DFT results

Compound  Space group  Theory  Shear modulus [GPa]  Young's modulus [GPa]  Poisson ratio  Density [g/cm³]  Hydrostatic bulk modulus [GPa]  Universal anisotropy index
CaMg₂ZnF₈  Cmmm  r2SCAN  39.5  104  0.32  3.47  96.6  2.1
Hf₃VRh₂  P4/mmm  r2SCAN  57.2  153  0.34  12.5  160  0.32
strontium copper tetrasilicate  P4/ncc  r2SCAN  38.9  103  0.33  3.30  95.1  0.98
Zn₂GaAl₄  R3̄m  r2SCAN  27.8  75.2  0.35  4.66  85.9  0.31